First-principles data

LC-ωPBE-D3(BJ)/SMD//B3LYP-D4 gives the aqueous cleavage of the Si-O bond of Si(OH)2F-OSi(OH)3 (a cluster model of SiO2) by H3PO4 (6 further explicit waters, etchant at 1 mol/L, associative path) (remark: this method missed its lab check) an activation free energy at 25 °C (largest rise from the reactants or any earlier minimum) of 56.8 kJ/mol and a log10 of the Eyring rate constant per bond (s⁻¹) at 25 °C and 1 M etchant of 2.8.
PBE0-D3(BJ)/SMD//B3LYP-D4 gives the aqueous oxidation of the Ga-As bond of Ga(OH)2(H2O)-AsH2 (a cluster model of GaAs) by H2O2 (2 further explicit waters, etchant at 1 mol/L, a second alternative to the lowest path found, multistep oxidation) (remark: this method missed its lab check; the metal has fewer neighbors than in many solids, so may react far more easily than its film; the metal may hold too few waters; ωB97M-V's barriers on metals are below measured ones) an activation free energy at 25 °C (largest rise from the reactants or any earlier minimum) of 98.6 kJ/mol.
LC-ωPBE-D3(BJ)/SMD//B3LYP-D4 gives the wet-etch step in which aqueous F⁻ breaks the Ge-Si bond of the SiGe cluster model GeH$_{2}$(SiH$_{3}$)-SiH$_{3}$ (explicit solvation by 6 further H2O, 1 mol dm⁻³ etchant, direct mechanism involving no adduct, as an alternative to the lowest route found) (remark: this method missed its lab check; rough, as a constrained structure stands in for a saddle; ωB97M-V's barriers for Ge and SiGe are far above those from measured etch rates) an activation free energy at 25 °C (largest rise from the reactants or any earlier minimum) of 185.7 kJ/mol.
r2SCAN-D4/SMD//B3LYP-D4 gives the cleavage of the Ge–Ge bond in the Ge cluster model GeH(GeH$_{3}$)(OH)-GeH$_{3}$ by aqueous NH$_{2}$O⁻ (1 M etchant, 3 more waters treated explicitly, associative channel) (remark: this method missed its lab check; ωB97M-V's barriers for Ge and SiGe are far above those from measured etch rates) an activation free energy at 25 °C (largest rise from the reactants or any earlier minimum) of 68.4 kJ/mol and a log10 of the Eyring rate constant per bond (s⁻¹) at 25 °C and 1 M etchant of 0.8.
r2SCAN-D4/SMD//B3LYP-D4 gives oxidation of the Si-H bond of SiH(NH$_{2}$)$_{2}$-H (H-rich nitride or polysilazane cluster model) by H$_{2}$O$_{2}$(aq) (3 additional explicit water molecules, 1 M etchant, stepwise oxidation, alternative to the lowest pathway found) (remark: this method missed its lab check) an activation free energy at 25 °C (largest rise from the reactants or any earlier minimum) of 65.8 kJ/mol.
ωB97M-V/C-PCM//B3LYP-D4 gives NH$_{4}$⁺-assisted Ge–Si cleavage by aqueous HF$_{2}$⁻ in the GeH(SiH$_{3}$)(OH)-SiH$_{3}$ model of SiGe (3 extra explicit H2O, [preassociated etchant] = 1 M, direct route, no adduct) (remark: this method missed its lab check; ωB97M-V's barriers for Ge and SiGe are far above those from measured etch rates) an activation free energy at 25 °C (largest rise from the reactants or any earlier minimum) of 149.8 kJ/mol and a log10 of the Eyring rate constant per bond (s⁻¹) at 25 °C and 1 M preassociated etchant of -13.4.
ωB97M-V/SMD//B3LYP-D4 predicts that Zn-O bond cleavage in Zn(OH)(H$_{2}$O)$_{2}$-OIn(OH)$_{2}$(H$_{2}$O) (a cluster model for In, Ga, Zn or Sn oxides such as IGZO or ITO) by aqueous HCl (route starting with metal binding of the new group, in 1 M pre-associated etchant with 3 extra explicit solvent waters) (remark: this method missed its lab check; the metal has fewer neighbors than in many solids, so may react far more easily than its film; the metal may hold too few waters; ωB97M-V's barriers on metals are below measured ones; forms with a further bridge, which can be much lower, were left out) has an activation free energy at 25 °C (largest rise from the reactants or any earlier minimum) of 41.3 kJ/mol and a log10 of the Eyring rate constant per bond (s⁻¹) at 25 °C and 1 M preassociated etchant of 5.6.
r2SCAN-D4/SMD//B3LYP-D4 gives Si–H oxidation in Si(SiH$_{3}$)(OH)$_{2}$–H (Si cluster model) by H$_{2}$SO$_{5}$(aq) (alternative pathway (not the lowest found), one-step oxidation, +3 explicit H2O, 1 M etchant preassociated) (remark: this method missed its lab check) an activation free energy at 25 °C (largest rise from the reactants or any earlier minimum) of 60.4 kJ/mol.
PBE0-D3(BJ)/SMD//B3LYP-D4 predicts that the aqueous cleavage of the Sn-O bond of Sn(OH)3-OSn(OH)3 (a cluster model of SnO2) by acid hydrolysis with H3O⁺ (3 further explicit waters, etchant at 1 mol/L, hydrolysis) (remark: this method missed its lab check; the metal has fewer neighbors than in many solids, so may react far more easily than its film; the metal may hold too few waters; ωB97M-V's barriers on metals are below measured ones; forms with a further bridge, which can be much lower, were left out) has an activation free energy at 25 °C (largest rise from the reactants or any earlier minimum) of 40.8 kJ/mol and a log10 of the Eyring rate constant per bond (s⁻¹) at 25 °C and 1 M etchant of 5.6.
r2SCAN-D4/SMD//B3LYP-D4 gives the breaking of the Ge-Si bond in a cluster model of SiGe, GeH$_{2}$(SiH$_{3}$)-SiH$_{3}$, on reaction with OH⁻ in the aqueous phase (with 6 extra water molecules treated explicitly, 1 mol L⁻¹ etchant, direct pathway involving no adduct) (remark: this method missed its lab check; ωB97M-V's barriers for Ge and SiGe are far above those from measured etch rates) an activation free energy at 25 °C (largest rise from the reactants or any earlier minimum) of 127.7 kJ/mol and a log10 of the Eyring rate constant per bond (s⁻¹) at 25 °C and 1 M etchant of -9.6.
ωB97M-V/C-PCM//B3LYP-D4 gives the reaction SiF$_{3}$-OGa(OH)$_{2}$(H$_{2}$O) + HF$_{2}$⁻ (aqueous Si–O cleavage, Ga silicate cluster model) (1 M etchant, 3 more waters treated explicitly, associative channel) (remark: this method missed its lab check; the metal has fewer neighbors than in many solids, so may react far more easily than its film; the metal may hold too few waters; forms with a further bridge, which can be much lower, were left out) an activation free energy at 25 °C (largest rise from the reactants or any earlier minimum) of 48.8 kJ/mol and a log10 of the Eyring rate constant per bond (s⁻¹) at 25 °C and 1 M etchant of 4.2.
LC-ωPBE-D3(BJ)/SMD//B3LYP-D4 gives the wet-etch step in which H$_{3}$PO$_{4}$ in water breaks the In-As bond of the InAs cluster model InCl$_{2}$(H$_{2}$O)-AsH$_{2}$ (explicit solvation by 3 further H2O, 1 mol dm⁻³ etchant, mechanism in which the metal first coordinates the new ligand) (remark: this method missed its lab check; the metal has fewer neighbors than in many solids, so may react far more easily than its film; the metal may hold too few waters; ωB97M-V's barriers on metals are below measured ones) an activation free energy at 25 °C (largest rise from the reactants or any earlier minimum) of 59.5 kJ/mol and a log10 of the Eyring rate constant per bond (s⁻¹) at 25 °C and 1 M etchant of 2.4.
ωB97M-V/SMD//B3LYP-D4 gives the aqueous cleavage of the Si-N bond of Si(NH2)2-NH in the ring Si(NH2)2NH(SiH2NH)3 (a cluster model of silicon nitride) by OH⁻ (3 further explicit waters, etchant at 1 mol/L, associative path) (remark: this method missed its lab check; ωB97M-V's Si-N barriers are far below those from measured etch rates) an activation free energy at 25 °C (largest rise from the reactants or any earlier minimum) of 73.7 kJ/mol, a log10 of the Eyring rate constant per bond (s⁻¹) at 25 °C and 1 M etchant of -0.1 and a log_10 of the per-bond second-order Eyring rate constant (M⁻¹ s⁻¹) at 25 °C in the dilute limit of -0.1.
LC-ωPBE-D3(BJ)/SMD//B3LYP-D4 predicts that the aqueous cleavage of the Si-O bond of SiF3-OSiH3 (a cluster model of SiO2) by OH⁻ (no further explicit waters, etchant at 1 mol/L, associative path) (remark: this method missed its lab check; with so few waters the barrier may be far off) has an activation free energy at 25 °C (largest rise from the reactants or any earlier minimum) of 97.8 kJ/mol and a log10 of the Eyring rate constant per bond (s⁻¹) at 25 °C and 1 M etchant of -4.3.
ωB97M-V/SMD//B3LYP-D4 predicts that the aqueous cleavage of the V-O bond of VO(OH)2-OVO(OH)2 (a cluster model of V2O5) by H2O2 (keeping its O-O bond) (3 further explicit waters, etchant at 1 mol/L, a path on which the metal first binds the new group) (remark: this method missed its lab check; the metal has fewer neighbors than in many solids, so may react far more easily than its film; the metal may hold too few waters; ωB97M-V's barriers on metals are below measured ones; forms with a further bridge, which can be much lower, were left out) has an activation free energy at 25 °C (largest rise from the reactants or any earlier minimum) of 42.5 kJ/mol and a log10 of the Eyring rate constant per bond (s⁻¹) at 25 °C and 1 M etchant of 5.4.
LC-ωPBE-D3(BJ)/SMD//B3LYP-D4 predicts that Ge–Si bond oxidation in Ge(OH)$_{2}$F-SiH$_{3}$ (SiGe model cluster) by aqueous HO$_{2}$⁻ (explicit solvation by 3 extra waters, 1 molar etchant, oxidation in more than one elementary step) (remark: this method missed its lab check; another path, with a much lower barrier, may be taken instead; ωB97M-V's barriers for Ge and SiGe are far above those from measured etch rates) has an activation free energy at 25 °C (largest rise from the reactants or any earlier minimum) of 51.6 kJ/mol and a log10 of the Eyring rate constant per bond (s⁻¹) at 25 °C and 1 M etchant of 3.8.
ωB97M-V/C-PCM//B3LYP-D4 gives hydrolytic cleavage of the indium–nitrogen bond of the InN model compound In(NH$_{2}$)$_{2}$(NH$_{3}$)-NHIn(NH$_{2}$)$_{2}$(NH$_{3}$) by H2O in an aqueous medium (microsolvated by 3 additional waters, hydrolysis in pure water) (remark: this method missed its lab check; the metal has fewer neighbors than in many solids, so may react far more easily than its film; the metal may hold too few waters; ωB97M-V's barriers on metals are below measured ones; forms with a further bridge, which can be much lower, were left out) an activation free energy at 25 °C (largest rise from the reactants or any earlier minimum) of 40.1 kJ/mol and a base-10 logarithm of the per-bond Eyring rate (s⁻¹) in neat water at 25 °C of 5.8.
PBE0-D3(BJ)/SMD//B3LYP-D4 gives the aqueous cleavage of the Hf-O bond of HfF3-OHf(OH)3 (a cluster model of HfO2) by OH⁻ (3 further explicit waters, etchant at 1 mol/L, hydrolysis) (remark: this method missed its lab check; the metal has fewer neighbors than in many solids, so may react far more easily than its film; the metal may hold too few waters; ωB97M-V's barriers on metals are below measured ones; forms with a further bridge, which can be much lower, were left out) an activation free energy at 25 °C (largest rise from the reactants or any earlier minimum) of 62.1 kJ/mol and a log10 of the Eyring rate constant per bond (s⁻¹) at 25 °C and 1 M etchant of 1.9.
ωB97M-V/C-PCM//B3LYP-D4 gives the aqueous cleavage of the Sn-O bond of Sn(CH3)(OH)2-OSn(OH)2CH3 (a cluster model of a tin-oxo resist) by water (helped by NH3) (hydrolysis in 1 M etchant with 3 extra explicit solvent waters) (remark: this method missed its lab check; the metal has fewer neighbors than in many solids, so may react far more easily than its film; the metal may hold too few waters; ωB97M-V's barriers on metals are below measured ones; forms with a further bridge, which can be much lower, were left out) an activation free energy at 25 °C (largest rise from the reactants or any earlier minimum) of 31.6 kJ/mol and a log10 of the Eyring rate constant per bond (s⁻¹) at 25 °C and 1 M etchant of 7.2.
r2SCAN-D4/SMD//B3LYP-D4 predicts that the wet-etch step in which liquid water breaks the Si-C bond of Si(OH)$_{3}$-CH$_{2}$Si(OH)$_{3}$ (cluster model for SiC or SiCO) (associative pathway in pure water, 3 extra explicit H2O) (remark: this method missed its lab check) has an activation free energy at 25 °C (largest rise from the reactants or any earlier minimum) of 156.7 kJ/mol and a base-10 logarithm of the per-bond Eyring rate (s⁻¹) in neat water at 25 °C of -14.7.
ωB97M-V/SMD//B3LYP-D4 predicts that the aqueous-phase oxidation of In(OH)$_{2}$(H$_{2}$O)-AsH$_{2}$ (a model cluster for InAs) with H$_{2}$O$_{2}$ at the In-As bond (2 additional explicit water molecules, 1 M etchant, stepwise oxidation, alternative to the lowest pathway found) (remark: this method missed its lab check; probably too high, as this functional overestimates saddles with a long O-O bond; the metal has fewer neighbors than in many solids, so may react far more easily than its film; the metal may hold too few waters; ωB97M-V's barriers on metals are below measured ones) has an activation free energy at 25 °C (largest rise from the reactants or any earlier minimum) of 125.7 kJ/mol.
PBE0-D3(BJ)/SMD//B3LYP-D4 predicts that the aqueous hydrolysis by water of the Sn-O bond in the tin silicate cluster model SnF$_{3}$-OSi(OH)$_{3}$ (microsolvated by 3 additional waters, hydrolysis in pure water) (remark: this method missed its lab check; the metal has fewer neighbors than in many solids, so may react far more easily than its film; the metal may hold too few waters; ωB97M-V's barriers on metals are below measured ones; forms with a further bridge, which can be much lower, were left out) has an activation free energy at 25 °C (largest rise from the reactants or any earlier minimum) of 72.5 kJ/mol and a base-10 logarithm of the per-bond Eyring rate (s⁻¹) in neat water at 25 °C of 0.1.
PBE0-D3(BJ)/SMD//B3LYP-D4 predicts that Sn-N cleavage by aqueous HF$_{2}$⁻ etchant on surface-oxidized Sn nitride (surface cluster model SnF$_{3}$-NHSn(OH)$_{3}$) (extra explicit H2O: 3, etchant: 1 mol/L, path: alternative to lowest found, mechanism: metal binds incoming group first) (remark: this method missed its lab check; the metal has fewer neighbors than in many solids, so may react far more easily than its film; the metal may hold too few waters; ωB97M-V's barriers on metals are below measured ones; forms with a further bridge, which can be much lower, were left out) has an activation free energy at 25 °C (largest rise from the reactants or any earlier minimum) of 128.1 kJ/mol.
LC-ωPBE-D3(BJ)/SMD//B3LYP-D4 gives NH$_{4}$⁺-assisted Si–Ge cleavage by aqueous HF$_{2}$⁻ in the Si(GeH$_{3}$)$_{3}$-GeH$_{3}$ model of SiGe (3 extra explicit H2O, [preassociated etchant] = 1 M, direct route, no adduct) (remark: this method missed its lab check; ωB97M-V's barriers for Ge and SiGe are far above those from measured etch rates) an activation free energy at 25 °C (largest rise from the reactants or any earlier minimum) of 130.9 kJ/mol and a log10 of the Eyring rate constant per bond (s⁻¹) at 25 °C and 1 M preassociated etchant of -10.1.
DLPNO-CCSD(T)/CBS//B3LYP-D4 plus ωB97M-V/SMD solvation gives Si-N hydrolysis at SiF$_{2}$-NH in the silicon nitride model ring SiF$_{2}$NH(SiH$_{2}$NH) (aq) (associative pathway in pure water, 3 extra explicit H2O) (remark: this method missed its lab check; ωB97M-V's Si-N barriers are far below those from measured etch rates) an activation free energy at 25 °C (largest rise from the reactants or any earlier minimum) of 36.1 kJ/mol and a base-10 logarithm of the per-bond Eyring rate (s⁻¹) in neat water at 25 °C of 6.5.
r2SCAN-D4/SMD//B3LYP-D4 gives the Si-N cleavage reaction in the SiN_x wet etch by aqueous HF (model cluster Si(NH$_{2}$)$_{2}$(OH)-NHSiH$_{3}$) (1 extra explicit H2O, 1 M etchant, associative mechanism) (remark: this method missed its lab check; probably overstates the barrier, as another protonated group would leave first; ωB97M-V's Si-N barriers are far below those from measured etch rates) an activation free energy at 25 °C (largest rise from the reactants or any earlier minimum) of 64.2 kJ/mol and a log10 of the Eyring rate constant per bond (s⁻¹) at 25 °C and 1 M etchant of 1.6.
ωB97M-V/C-PCM//B3LYP-D4 predicts that Si–N bond cleavage by aqueous H$_{2}$PO$_{4}$⁻ in the silicon nitride cluster model Si(NHSiH$_{3}$)(NH$_{2}$)$_{2}$-NHSiH$_{3}$ (1 M etchant, 3 more waters treated explicitly, associative channel) (remark: this method missed its lab check; ωB97M-V's Si-N barriers are far below those from measured etch rates) has an activation free energy at 25 °C (largest rise from the reactants or any earlier minimum) of 48.4 kJ/mol and a log10 of the Eyring rate constant per bond (s⁻¹) at 25 °C and 1 M etchant of 4.3.
r2SCAN-D4/SMD//B3LYP-D4 predicts that the aqueous cleavage of the Sc-O bond of Sc(OH)F(H2O)-OSc(OH)2(H2O) (a cluster model of Sc2O3) by HF2⁻ (3 further explicit waters, etchant at 1 mol/L, an alternative to the lowest path found, a path on which the metal first binds the new group) (remark: this method missed its lab check; the metal has fewer neighbors than in many solids, so may react far more easily than its film; the metal may hold too few waters; ωB97M-V's barriers on metals are below measured ones; forms with a further bridge, which can be much lower, were left out) has an activation free energy at 25 °C (largest rise from the reactants or any earlier minimum) of 42.6 kJ/mol.
LC-ωPBE-D3(BJ)/SMD//B3LYP-D4 gives Si–C bond cleavage in the low-k organosilicate cluster model Si(OH)$_{2}$F–CH$_{3}$ by two HF molecules in aqueous solution (3 more waters included explicitly, 1 mol dm⁻³ etchant with its components already associated, proceeds associatively, not by the lowest path found) (remark: this method missed its lab check) an activation free energy at 25 °C (largest rise from the reactants or any earlier minimum) of 156.1 kJ/mol.
ωB97M-V/SMD//B3LYP-D4 predicts that the reaction SiF$_{3}$-OAl(OH)$_{2}$(H$_{2}$O) + HF + H$_{3}$O⁺ (aqueous Si–O cleavage, Al silicate cluster model) (microsolvated by 3 additional H2O, c(preassociated etchant) = 1 mol/L, associative path) (remark: this method missed its lab check; the metal has fewer neighbors than in many solids, so may react far more easily than its film; the metal may hold too few waters; forms with a further bridge, which can be much lower, were left out) has an activation free energy at 25 °C (largest rise from the reactants or any earlier minimum) of 46.6 kJ/mol and a log10 of the Eyring rate constant per bond (s⁻¹) at 25 °C and 1 M preassociated etchant of 4.6.
ωB97M-V/C-PCM//B3LYP-D4 predicts that the reaction SiF$_{3}$-OGa(OH)$_{2}$(H$_{2}$O) + H2O assisted by H$_{3}$PO$_{4}$ (aqueous Si–O cleavage, Ga silicate cluster model) (1 M etchant, 3 more waters treated explicitly, associative channel) (remark: this method missed its lab check; the vibrations don't confirm a saddle; the metal has fewer neighbors than in many solids, so may react far more easily than its film; the metal may hold too few waters; forms with a further bridge, which can be much lower, were left out) has an activation free energy at 25 °C (largest rise from the reactants or any earlier minimum, on or off the pathway) of 38.2 kJ/mol and a log10 of the Eyring rate constant per bond (s⁻¹) at 25 °C and 1 M etchant of 6.1.
PBE0-D3(BJ)/SMD//B3LYP-D4 predicts that W–O bond cleavage in WO$_{2}$(OH)-OWO$_{2}$OH (WO$_{3}$ cluster model) by HO$_{2}$⁻ in aqueous solution with the anion's O–O bond left intact (extra explicit H2O: 3, etchant: 1 mol/L, path: alternative to lowest found, mechanism: metal binds incoming group first) (remark: this method missed its lab check; the metal has fewer neighbors than in many solids, so may react far more easily than its film; the metal may hold too few waters; ωB97M-V's barriers on metals are below measured ones; forms with a further bridge, which can be much lower, were left out) has an activation free energy at 25 °C (largest rise from the reactants or any earlier minimum) of 45.9 kJ/mol.